According to HSE12s, Ge substituting for Sb in La3Co3Sb (P63/m) (1 in 4) (remark: doubtful: the cell isn't fully relaxed) has a DOS within ~0.4 eV of E_F of 0.604 states/eV per atom, a near-E_F spin polarization of 3.20 %, a net μ_spin per cell of 17.43 μB and a max. atomic spin moment m_s of 2.399 μB.

According to OFR2, V5BGe3 (P6_3/mcm) has a DOS within ~0.4 eV of E_F of 0.729 states/eV per atom.

According to PBEsol, Ti substituting for U in USbS (P4/nmm) (1 in 8) has a DOS within ~0.4 eV of E_F of 1.691 states/eV per atom, a near-E_F spin polarization of 72.76 %, a net μ_spin per cell of 17.4 μB and a max. atomic spin moment m_s of 2.025 μB.

According to HISS, Re_Ge (site 2 of 2) in hexagonal FeGe (P6/mmm) (1 in 18) has a DOS within ~0.4 eV of E_F of 0.303 states/eV per atom, a near-E_F spin polarization of 3.40 %, a net μ_spin per cell of 46.4 μB and a max. atomic spin moment m_s of 2.774 μB.

According to r²SCAN, Ti_Pt in L12 Fe3Pt (1 in 8) (remark: doubtful) has a DOS within ~0.4 eV of E_F of 0.872 states/eV per atom, a near-E_F spin polarization of -68.04 %, a net μ_spin per cell of 71.27 μB and a max. atomic spin moment m_s of 3.055 μB.

At the HSE06 level, Sr3Pd7Al2 (C2/m) shows a DOS within ~0.4 eV of E_F of 0.309 states/eV per atom.

According to LDA, TaMoN2 (P2) has a DOS within ~0.4 eV of E_F of 0.386 states/eV per atom.

According to r2SCAN+D3(BJ)-ATM, Cd_Zn (4-fold site) in Ba3Zn4Si4 (C2/m) (1 in 12) has a DOS within ~0.4 eV of E_F of 0.291 states/eV per atom.

At the PBEsol level, vanadium on the W site in W4Mo5 (I4/mmm) (8.33% V) shows a DOS within ~0.4 eV of E_F of 0.576 states/eV per atom.

At the optB88-vdW level, La2Pt4GeSi3 (P-4m2) shows a DOS within ~0.4 eV of E_F of 0.497 states/eV per atom.

According to HSE06, Vac_Pd[0] (site 2 of 5) in ZrPd14Bi (P4/mmm) (32-atom cell) has a DOS within ~0.4 eV of E_F of 0.649 states/eV per atom.

At the HSE06 level, Ti2Mo2CN3 (P3m1) shows a DOS within ~0.4 eV of E_F of 0.242 states/eV per atom, a near-E_F spin polarization of 5.09 % and a max. atomic spin moment m_s of 0.367 μB.

At the HSE06 level, VTa2NbC4 (R-3m) shows a DOS within ~0.4 eV of E_F of 0.303 states/eV per atom.

At the AM05 level, Y3PdIn2Al3 (P31m) shows a DOS within ~0.4 eV of E_F of 0.349 states/eV per atom.

At the r²SCAN level, Al substituting for Si (site 10 of 10) in Sn2Si5 (P1) (1 in 20) shows a DOS within ~0.4 eV of E_F of 0.117 states/eV per atom.

At the BEEF-vdW level, Ni_Co (site 1 of 3) in RuCo5Al6 (C2/m) (1 in 15) shows a DOS within ~0.4 eV of E_F of 0.354 states/eV per atom.

According to HSE06, a neutral In-on-Zn antisite in Rh2ZnIn5 (P42/m) (32-atom cell) has a DOS within ~0.4 eV of E_F of 0.270 states/eV per atom.

According to r²SCAN, Al3NAsSb (Cm) has a DOS within ~0.4 eV of E_F of 0.178 states/eV per atom.

According to r²SCAN, Lu_Sc (next to 5 As and 1 Te) in Sc4As3Te (Cmmm) (1 in 16) has a DOS within ~0.4 eV of E_F of 0.289 states/eV per atom.

At the rVV10 level, Hf_Zr (12-fold site) in Zr3Ni4Si4 (Immm) (1 in 9) shows a DOS within ~0.4 eV of E_F of 0.414 states/eV per atom.

At the r2SCAN+SOC level, Ag substituting for Pd (8-fold site) in YPd3Ga4 (P4/mmm) (8.33% Ag) shows a DOS within ~0.4 eV of E_F of 0.445 states/eV per atom.

According to LDA, TaW2S4Se2 (Cm) has a DOS within ~0.4 eV of E_F of 0.309 states/eV per atom.

According to r2SCAN-L, Sn_Bi[0] in La6SnBi (P4/mmm) (32-atom cell) has a DOS within ~0.4 eV of E_F of 1.259 states/eV per atom.

At the HSE06+D3(BJ) level, As_S (site 1 of 4) in ZrTaMo2S8 (P-6m2) (1 in 32) shows a DOS within ~0.4 eV of E_F of 0.211 states/eV per atom.